Computed values

Formula; Functional; Remark; Thermodynamic energy threshold E_thr at 0 K [eV]
the gas-phase dissociative ionization e⁻ + AlCl2(NiPr2) → AlCl2⁺ + NiPr2 + 2 e⁻; ωB97M-V//ωB97X-D3(BJ); not checked against measurements; 11.74